Simulation summary

LiCrRu2 (Fm-3m) by DFT (r2SCAN) -> density of states within about 0.2 eV of the Fermi energy 0.771 states/eV per atom, mean carrier speed at the Fermi energy 3.706 10⁵ m/s
ordered CuS0.5Se0.5 (P4mm), on the lattice of Fe2SSe by rev-vdW-DF2 -> density of states within about 0.2 eV of the Fermi energy 0.699 states/eV per atom, mean carrier speed at the Fermi energy 4.199 10⁵ m/s
SiGa (I-4m2) by DFT (PBEsol) -> density of states within about 0.2 eV of the Fermi energy 0.426 states/eV per atom, mean carrier speed at the Fermi energy 11.66 10⁵ m/s
Ni3AgCu2Bi2 (Pmm2), -2.4% uniaxial strain along [010] by DFT (PBE) -> density of states within about 0.2 eV of the Fermi energy 0.640 states/eV per atom, E_strained − E_unstrained 1.423 meV atom⁻¹, tension-positive uniaxial stress -0.996 GPa
Ta2SiS2 (R-3m), -1.5% biaxial strain in the (0001) plane by r2SCAN+rVV10 -> density of states within about 0.2 eV of the Fermi energy 0.365 states/eV per atom
TiWO4 (Cmmm), on the lattice of NbWO4 by DFT (r2SCAN) (remark: doubtful) -> density of states within about 0.2 eV of the Fermi energy 0.613 states/eV per atom
HfMoPb2S4 (P-6m2), +1.5% uniaxial strain along [1-100] by rev-vdW-DF2 -> density of states within about 0.2 eV of the Fermi energy 0.541 states/eV per atom, E_strained − E_unstrained 1.729 meV atom⁻¹, tension-positive uniaxial stress 1.604 GPa
ZrNi2 (Fd-3m) by r2SCAN+rVV10 -> density of states within about 0.2 eV of the Fermi energy 0.922 states/eV per atom
AuAlGa (F-43m) by DFT (r2SCAN) -> density of states within about 0.2 eV of the Fermi energy 0.277 states/eV per atom, mean carrier speed at the Fermi energy 12.09 10⁵ m/s, isotropic shear modulus μ (Hill approximation) 30.75 GPa, Hill-averaged Young's modulus 84.35 GPa, C11 134.4 GPa, C12 96.96 GPa
LiDyPd4 (F-43m), -0.75% biaxial strain in the (001) plane by DFT (PBEsol) -> density of states within about 0.2 eV of the Fermi energy 3.239 states/eV per atom, spin polarization P close to the Fermi level -81.69 %, maximum spin magnetic moment on a single atom 4.661 μ_B, E_strained − E_unstrained 0.639 meV atom⁻¹, average in-plane stress (σxx + σyy)/2 (tensile > 0) -0.953 GPa
TaMo2CN2 (P-6m2) by DFT (LDA) -> density of states within about 0.2 eV of the Fermi energy 0.306 states/eV per atom
NaHgCl2 (P4/mmm) by DFT (PBE) -> density of states within about 0.2 eV of the Fermi energy 0.262 states/eV per atom, mean carrier speed at the Fermi energy 6.403 10⁵ m/s
Ti2CuAl (P4/mmm) by DFT (PBE) -> density of states within about 0.2 eV of the Fermi energy 1.032 states/eV per atom, mean carrier speed at the Fermi energy 2.957 10⁵ m/s, spin polarization P close to the Fermi level -12.60 %, maximum spin magnetic moment on a single atom 0.334 μ_B, direction-averaged ωp 4.498 eV, unscreened plasma energy in the basal plane 5.056 eV
CoBN2 (P-6m2) by DFT (LDA) -> density of states within about 0.2 eV of the Fermi energy 0.398 states/eV per atom, mean carrier speed at the Fermi energy 5.432 10⁵ m/s
Pt2Ni2GeSi3 (Pm) by DFT (PBEsol) -> density of states within about 0.2 eV of the Fermi energy 0.263 states/eV per atom
TiNbN2 (P4/mmm), +0.8% uniaxial strain along [001] by DFT (PBEsol) (remark: doubtful: the k-mesh, or the interpolation on it, may be too coarse) -> density of states within about 0.2 eV of the Fermi energy 0.467 states/eV per atom, mean carrier speed at the Fermi energy 7.616 10⁵ m/s
Fe7Ni (P-6m2), -3% uniaxial strain along [0001] by DFT (LDA) -> density of states within about 0.2 eV of the Fermi energy 1.189 states/eV per atom, spin polarization P close to the Fermi level -3.19 %, maximum spin magnetic moment on a single atom 1.137 μ_B
HNiS2 (Cmcm), on the lattice of HFeS2 by DFT (PBEsol) -> density of states within about 0.2 eV of the Fermi energy 0.390 states/eV per atom
SrNbO3 (P4/mbm) by DFT (r2SCAN) -> density of states within about 0.2 eV of the Fermi energy 0.245 states/eV per atom
CoRu3Si4 (Pm) by DFT (PBE) -> density of states within about 0.2 eV of the Fermi energy 0.622 states/eV per atom, spin polarization P close to the Fermi level -3.38 %, maximum spin magnetic moment on a single atom 0.490 μ_B
WAg (Cmmm) by SCAN -> density of states within about 0.2 eV of the Fermi energy 0.626 states/eV per atom, mean carrier speed at the Fermi energy 6.112 10⁵ m/s
AlB4N3As2 (Cm) by DFT (PBEsol) -> density of states within about 0.2 eV of the Fermi energy 0.208 states/eV per atom
ordered Zr0.5Ti0.5N (R-3m), on the lattice of ZrMoN2 by DFT (r2SCAN) -> density of states within about 0.2 eV of the Fermi energy 0.390 states/eV per atom
LuGaSn (Imma), at 4.5 GPa by PBEsol+D3(BJ) -> density of states within about 0.2 eV of the Fermi energy 0.441 states/eV per atom
Sc2InP3 (P-6m2), at 5 GPa by DFT (PBEsol) -> density of states within about 0.2 eV of the Fermi energy 0.198 states/eV per atom
YbMn2Sb2 (P-3m1), -3% biaxial strain in the (0001) plane by WC (remark: doubtful: the average over energy may be far from the value at the Fermi level itself, and can even change the other way) -> density of states within about 0.2 eV of the Fermi energy 0.926 states/eV per atom
TiTaW (Imma), -1.2% uniaxial strain along [001] by DFT (PBEsol) -> density of states within about 0.2 eV of the Fermi energy 0.927 states/eV per atom, E_strained − E_unstrained 1.500 meV atom⁻¹, tension-positive uniaxial stress -2.315 GPa
MnFeGe (P63/mmc) by LAK -> density of states within about 0.2 eV of the Fermi energy 0.958 states/eV per atom, spin polarization P close to the Fermi level -67.48 %, maximum spin magnetic moment on a single atom 3.338 μ_B
WTiS2Se2 (P-6m2) by PBE+D3(BJ) -> density of states within about 0.2 eV of the Fermi energy 0.211 states/eV per atom
TiReS4 (P-6m2), at 1 GPa by optB86b-vdW -> density of states within about 0.2 eV of the Fermi energy 0.728 states/eV per atom
CoVS4 (Cmmm) by DFT (LDA) -> density of states within about 0.2 eV of the Fermi energy 0.637 states/eV per atom
PbSiGe2 (Pmm2), +1.6% uniaxial strain along [100], other dimensions held by DFT (PBE) -> density of states within about 0.2 eV of the Fermi energy 0.095 states/eV per atom, E_strained − E_unstrained 1.943 meV atom⁻¹, tension-positive uniaxial stress 1.377 GPa